Crystal	System	Functional	Remark	Thermochemical reaction threshold ΔE(0 K) [eV]
TaCl₅⁻ production from (TaCl₅)2(g) by electron attachment with loss of neutral TaCl₅	-	B2GP-PLYP-D3(BJ)//ωB97X-D3(BJ)	not checked against measurements	-1.45
gas-phase ion-pair formation e⁻ + GeMe2I → GeMe2⁺ + I⁻ + e⁻	-	ωB97M-V//ωB97X-D3(BJ)	not checked against measurements	6.70
electron-impact ion-pair formation from gas-phase WHF₃ giving WHF₂⁺ and F⁻	-	PBE0-D3(BJ)//ωB97X-D3(BJ)	not checked against measurements	10.46
gas-phase reaction e + FeS₂ → FeS + S⁺ + 2e	-	ωB97M-V//ωB97X-D3(BJ)	not checked against measurements; a ground state's spin is unsure; spin-contaminated	13.32
the gas-phase dissociative ionization e⁻ + HfF4(NMe3) → HfF4 + NMe3⁺ + 2 e⁻	-	B2GP-PLYP-D3(BJ)//ωB97X-D3(BJ)	not checked against measurements	9.03
electron-impact ion-pair formation from gas-phase SiOCl giving SiCl⁺ and O⁻	-	PBE0-D3(BJ)//ωB97X-D3(BJ)	not checked against measurements	11.57
the gas-phase dissociative ionization e⁻ + PhNHMe → Ph⁺ + NHMe + 2 e⁻	parent molecule: N-methylaniline	CCSD(T)//ωB97X-D3(BJ)	-	12.50
dissociative electron attachment to gas-phase SnCl₂(NH₃) producing SnCl₂⁻ and NH₃	-	B2GP-PLYP-D3(BJ)//ωB97X-D3(BJ)	not checked against measurements	-0.67
Y(SH)₂⁺ + SH⁻ channel in the electron-impact ion-pair dissociation of gas-phase Y(SH)₃	-	CCSD(T)//ωB97X-D3(BJ)	not checked against measurements	8.12
gas-phase ion-pair formation e⁻ + Co(CO)2(NO)(NCMe) → Co(CO)(NO)(NCMe)⁻ + CO⁺ + e⁻	NCMe: acetonitrile	r2SCAN-D4//ωB97X-D3(BJ)	not checked against measurements	14.64
the gas-phase dissociative electron attachment e⁻ + As(O)H → AsO + H⁻	-	CCSD(T)//ωB97X-D3(BJ)	not checked against measurements	1.78
gas-phase dissociative electron attachment e⁻ + Ga(vinyl)3 → Ga(vinyl)2⁻ + C2H3	-	r2SCAN-D4//ωB97X-D3(BJ)	not checked against measurements	2.19